Computed values

formula; symmetry; case; functional; remark; result
single Co atom on free-standing monolayer 1H-WSe₂ with a V_WSe3 vacancy complex (one W and three neighbouring Se, cut from the upper face); -; adsorbed from below; r2SCAN+rVV10; -; "Bader charge of Co 0.33 e; Hirshfeld moment of Co 1.58 μB; net spin moment 3 μB; shortest Co-Se distance 2.29 Å; shortest Co-W distance 2.76 Å"
HfN; Fm-3m, #225; Co diffusing interstitially; r²SCAN; -; "Bader charge of Co (in the lowest state) -1.51 e; magnetic moment of Co (in the lowest state) 0.0 μB; relaxation volume (in the lowest state) 20.6 Å³; shortest Co-N distance (in the lowest state) 1.80 Å; shortest Co-Hf distance (in the lowest state) 2.29 Å"
clean CoSi₂(111) with the surface stacking sequence Si/Co/Si; -; Co atom (bonded to 3 C and N, and to Si of the surface) of intact adsorbed Co(CO)3(NO), adsorbed at a surface density of 0.91 × 10¹⁴ per cm²; r2SCAN on r2SCAN+rVV10 geometries; at best metastable, as a reacted form is lower; "Bader charge of Co (ground state) 0.53 e; Bader charge of Co (with the core hole, counting its charge) 0.41 e; adsorbate's gain of Bader electrons with the core hole (which overstates the charge transfer) 0.83"
bare Co(0001) slab; -; "surface Co atom (bonded to 9 Co, and to Hf of the adsorbate; 0.2 Å below the adsorbate-free surface's top heavy atom) beside intact adsorbed HfCl4, adsorbed at a surface density of 1.19 × 10¹⁴ per cm²"; r2SCAN on r2SCAN+rVV10 geometries; -; "Bader charge of Co (ground state) -0.46 e; Bader charge of Co (with the core hole, counting its charge) -0.47 e; local spin moment of Co (ground state) 1.34 μB; local spin moment of Co (with the core hole) 0.23 μB"
Ru; P63/mmc; Co on Ru's site at the top of the slip by 1/3[1-100] on (0001); r²SCAN; -; "Bader charge of Co (on the site nearest the fault plane) 0.24 e; distance from Co to its nearest atom (on the site nearest the fault plane) 2.607 Å; Bader charge of Co (far from the fault) 0.20 e; distance from Co to its nearest atom (far from the fault) 2.621 Å; relaxation volume (far from the fault) -2.3 Å³"
Mo₂N; I4₁/amd, #141; Co diffusing interstitially; r²SCAN; -; "Bader charge of Co (in the lowest state) -0.69 e; magnetic moment of Co (in the lowest state) 0.0 μB; relaxation volume (in the lowest state) 12.2 Å³; shortest Co-Mo distance (in the lowest state) 2.20 Å"
one cobalt atom on free-standing graphene with a single carbon vacancy whose 3 rim atoms are replaced by nitrogen; -; where the adatom comes to rest; r2SCAN+rVV10; -; "Bader charge of Co 0.88 e; shortest Co-N distance 1.83 Å"
one Co atom on free-standing pristine monolayer 1T-HfS2; -; where it lands; r2SCAN+rVV10; -; "Bader charge of Co 0.42 e; Hirshfeld moment of Co 1.35 μB; net spin moment 1 μB; shortest Co-S distance 2.18 Å; shortest Co-Hf distance 2.81 Å"
MoP; P-6m2, #187; Co diffusing interstitially; r²SCAN; -; "Bader charge of Co (in the lowest state) -0.47 e; magnetic moment of Co (in the lowest state) 0.0 μB; relaxation volume (in the lowest state) 11.7 Å³; shortest Co-P distance (in the lowest state) 2.02 Å; shortest Co-Mo distance (in the lowest state) 2.54 Å"
VN; P-6m2, #187; Co diffusing interstitially; r²SCAN; -; "Bader charge of Co (at the transition state) 0.25 e; magnetic moment of Co (at the transition state) 0.3 μB; relaxation volume (at the transition state) 17.6 Å³; shortest Co-N distance (at the transition state) 1.68 Å; shortest Co-V distance (at the transition state) 1.83 Å"
TaN; P-6m2, #187; vacancy-mediated migration of Co, occupying the Ta lattice site, associated with a missing Ta atom; r²SCAN; -; "Bader charge of Co (in the lowest state) 0.72 e; magnetic moment of Co (in the lowest state) 2.00 μB; relaxation volume (in the lowest state) -7.2 Å³; shortest Co-N distance (in the lowest state) 2.25 Å; shortest Co-Ta distance (in the lowest state) 2.80 Å"
bare (110) face of RuAl; -; "Co atom (in C10H9Co2O4; bonded to 4 C and Co, and to 2 Al and 2 Ru of the surface) of reacted dicobalt hexacarbonyl tert-butylacetylene (split into C10H9Co2O4 (on Al and Ru), 2 × CO (on Ru) and H (on Ru)), adsorbed at a surface density of 1.00 × 10¹⁴ per cm²"; r2SCAN on r2SCAN+rVV10 geometries; other products may be lower; "Bader charge of Co (ground state) 0.20 e; Bader charge of Co (with the core hole, counting its charge) 0.15 e; adsorbate's gain of Bader electrons with the core hole (which overstates the charge transfer) 0.88"